Calculations on La₂Pt (space group I4/mcm) (keeping the La₂Ni lattice) with r²SCAN+rVV10 yield a theoretical energy band gap of 0.00 eV. With r²SCAN+rVV10, we obtain for K₄CdAsP (space group R3m) a theoretical energy band gap of 1.03 eV. Calculations on InAl₂P₃ (space group Imm2) with r2SCAN yield a theoretical energy band gap of 1.84 eV. Calculations on YTa2Ni2 (space group I4/mmm) with HSE06 yield a theoretical energy band gap of 0.00 eV. Calculations on ScSbSe₃ (space group P2₁/m) (under uniaxial strain of +2% in the [100] direction) with HSE06+D3(BJ) yield a theoretical energy band gap of 0.99 eV. Calculations on Ga3P2As (space group C222) with PBEsol yield a theoretical energy band gap of 1.25 eV. Calculations on TiNbPd₄ (space group Cmmm) with PBEsol yield a theoretical energy band gap of 0.00 eV. With r2SCAN, we obtain for RbKScF₅ (space group Pmmm) (keeping the RbKAlF₅ lattice) a theoretical energy band gap of 7.34 eV.